* ordered AlSe0.5S0.5 (R3m), free-standing 2D crystal, 1 monolayer: PBE0@PBE (remark: doubtful) E_vac − E_CBM 3.38 eV
* ordered GaTe0.125Se0.375S0.5, free-standing 2D crystal: LDA (remark: doubtful) E_vac − E_CBM 4.16 eV
* CaKCO3F (P-6m2), (11-20) facet, 7.7 Å thick layer: r²SCAN E_vac − E_CBM 1.40 eV
* ordered Si0.5Ge0.5 (R-3m), (11-20) facet, 5.9 Å film with H-terminated surfaces: HSE06@PBE E_vac − E_CBM 2.96 eV
* Li5NCl2 (R-3m), (11-20) surface, 5.4 Å film: HSE06 E_vac − E_CBM 1.37 eV
* GeSb2Se4 (R3m), free-standing 2D crystal, 1 monolayer: HSE06 (remark: doubtful) E_vac − E_CBM 5.53 eV
* gold gallium telluride (AuGaTe2) (R3m), (11-20) facet, 8.9 Å thick layer: PBEsol E_vac − E_CBM 4.39 eV
* Sn3SSeTe (P3m1), (11-20) facet, 8.5 Å thick layer: r²SCAN E_vac − E_CBM 3.68 eV
* ordered InSe0.5S0.5 (R3m), free-standing 2D crystal, N = 2 layers: PBE0@PBE (remark: doubtful) E_vac − E_CBM 4.30 eV
* hexagonal lutetium oxide, (0001) facet, 11.4 Å thick layer: LDA E_vac − E_CBM 3.25 eV; vs observed: Lu2O3 (Ia-3): electron affinity = 2 eV
* 4H-germanium, (0001) facet, 6.7 Å film with H-terminated surfaces: rSCAN E_vac − E_CBM 3.73 eV
* lithium hydroxide (LiOH) (P4/nmm), free-standing 2D crystal, 1 monolayer: PBE+D3(BJ) E_vac − E_CBM 1.17 eV